First-principles data

ScAlPAs in P-4m2 by PET-OMAD-S (machine-learned potential) → lowest optical phonon at the zone centre (negative if imaginary) 21.31 cm⁻¹
tetragonal Li4IClBr2 in No. 82 by WC → energy of formation -1.62 eV per atom
monoclinic BaAs3 in No. 12, -0.8% equibiaxial strain in (001) by GGA-PBEsol (remark: without LO-TO splitting) → top optical phonon 244 cm⁻¹
tetragonal Zn4SeS2Te in No. 82, +2% biaxial (100) strain at constant perpendicular cell length by GGA-PBEsol → theoretical smallest direct gap 1.310 eV
cubic TiS2 by GGA-PBEsol → lowest optical phonon at the zone centre (negative if imaginary) 76.07 cm⁻¹
tetragonal Rb2Na2SeTe in No. 99, lattice fixed to that of K2Na2SeTe by HSE → theoretical smallest direct gap 2.955 eV
tetragonal TiCuAl in No. 129 by MACE-MPA-0 (machine-learned potential) → shear modulus (Hill average) 59.92 GPa, Young's modulus (Hill average) 155.9 GPa, elastic constant C11 181.4 GPa, elastic constant C12 79.50 GPa, elastic constant C13 118.0 GPa, elastic constant C33 193.1 GPa
SrMg2Ag3 in P6/mmm by mBEEF → volume 22.8 Å³ per atom
monoclinic ZrVO4 in No. 7 by r²SCAN (remark: without LO-TO splitting) → top optical phonon 750 cm⁻¹
tetradymite-type Bi2Se2Te, +1.5% biaxial (0001) strain at constant perpendicular cell length by PET-OMat-S+D3(BJ) (machine-learned potential) → lowest optical phonon at the zone centre (negative if imaginary) 41.27 cm⁻¹
Na2ZrBr6 in Fm-3m by PET-OMat-S (machine-learned potential) → volume 33.5 Å³ per atom
Ni2AgSb in Fm-3m, on the lattice of Ni2CuSb by r²SCAN (remark: without LO-TO splitting) → top optical phonon 244 cm⁻¹
tetragonal In5Ni in No. 123, lattice fixed to that of Mg5Ni by GGA-PBEsol → density of states within about 0.2 eV of the Fermi level 0.404 states/eV per atom
hexagonal GeS2 in No. 194 by r²SCAN+D3(BJ) (remark: doubtful) → lattice constant c 11.28 Å
CaHgSe2 in R-3m by GGA-PBEsol (remark: doubtful: the cell is unstable against strain in DFT) → elastic constant C11 83.63 GPa, elastic constant C12 54.68 GPa, elastic constant C13 43.50 GPa, elastic constant C33 79.53 GPa, elastic constant C44 -2.41 GPa, shear modulus (Hill average) 21.62 GPa
orthorhombic GaAlSb2 in No. 25 by r²SCAN+D3(BJ)-ATM → lowest optical phonon at the zone centre (negative if imaginary) 47.20 cm⁻¹
Na3BiS4 in I-43m by HSE → volume 23.8 Å³ per atom
monoclinic BaSr3Mg2As4 in No. 8, -0.75% uniaxial deformation along [001] by r²SCAN → static permittivity 14.6
rhombohedral LuAlO3 in No. 161 by HSE → theoretical band gap 7.03 eV
rhombohedral K4LiI5 in No. 166 by HSE → theoretical smallest direct gap 4.812 eV
tetragonal Mg3SnTe4 in No. 121 by HSE → theoretical band gap 1.47 eV
orthorhombic YMoN3 in No. 40 by r²SCAN (remark: doubtful) → mean electron mass 0.69 electron masses
cubic NbOsBi in No. 216 by HSE12 → theoretical smallest direct gap 2.369 eV, shear modulus (Hill average) 69.23 GPa, Young's modulus (Hill average) 185.7 GPa, elastic constant C11 301.9 GPa, elastic constant C12 141.1 GPa, elastic constant C44 62.66 GPa
tetragonal Co2NiAl in No. 123, at 6 GPa by HSE → lowest optical phonon at the zone centre (negative if imaginary) 183.6 cm⁻¹
monoclinic CuHg2InSe4 in No. 8 by MACE-MPA-0 (machine-learned potential) → lowest optical phonon at the zone centre (negative if imaginary) 19.64 cm⁻¹
orthorhombic Y2Fe4Si3Ge in No. 38 by r²SCAN → longest distance from Si to its first shell of neighbours 2.246 Å
cubic Ni5Al3 in No. 229 by HSE → lowest optical phonon at the zone centre (negative if imaginary) -44.54 cm⁻¹
tetragonal GeSi4C4Sn in No. 82 by PET-OMat-S+D3(BJ) (machine-learned potential) → elastic constant C44 154.0 GPa, Poisson's ratio (Hill average) 0.193, Vickers hardness (empirical estimate) 18.45 GPa, longitudinal speed of sound in a polycrystal 8.466 km/s, transverse speed of sound in a polycrystal 5.224 km/s, elastic Debye temperature 728.9 K
tetragonal WS3 in No. 129 by GGA-PBEsol → energy of formation -0.07 eV per atom
Zn8Sn3GeO16 in Cm by r²SCAN → mean electron mass 0.23 electron masses
monoclinic Cu2ZnSnSeTe3 in No. 8 by vdW-DF2 → energy of formation -0.29 eV per atom
LaAg2Al2 in I4/mmm, at 1.5 GPa by r²SCAN → volume 21.1 Å³ per atom